Calculations on a neutral Al vacancy defect (site 3 of 4) in InGa3Al2P2As4 [P1] (24-atom cell) with DFT (PBEsol) (remark: doubtful) yield a net spin magnetic moment per cell of 0.449 μ_B and a highest spin moment of any atom of 0.063 μ_B. Calculations on the (0001) face of alpha-Zr (7.7 Å film) with DFT (PBEsol) yield a surface energy of 1.76 J/m². Measurements on Zr (α (hcp), P63/mmc) find a mean surface energy of 1.9 J/m². Calculations on Bi substituting for Mn in Cr2MnO4 [I41/amd] (1 in 4) with DFT (PBEsol) yield a unit cell dimension a of 5.996 Å, a cell length c of 8.463 Å, an average distance from the dopant site to its 4 nearest neighbors of 2.188 Å and a relative change in volume per atom of 4.742 %. Calculations on 1T-CrTe2 with MACE-MPA-0 (machine-learned potential) (remark: doubtful: it includes the strain energy of another functional's geometry) yield a ΔE_f of -0.21 eV/atom.